Computed values

## oxygen interstitial (O_i) in the vicinity of the bixbyite In$_2$O$_3$(001)–amorphous Al$_2$O$_3$ interface, 0.0 Å into the amorphous Al2O3 from interface 2, bonded to 2 Al + 1 O at charge +2, bonded to 4 In at charge -2
HSE06 hybrid DFT results
remark: one site in one model; shallow levels aren't counted
energetically favored charge state for a Fermi energy at the top of the bixbyite In$_2$O$_3$ valence band: 2 e
equilibrium charge state (E$_F$ at the CBM of bixbyite-type In$_2$O$_3$): 0.00 e